First-principles data

Rb4HI2Cl (Cmmm) by AM05 (remark: doubtful: it includes the strain energy of another functional's geometry) → ΔE_mix vs. Cmmm Rb4HCl3 and Cmmm Rb4HI3 30.97 meV/atom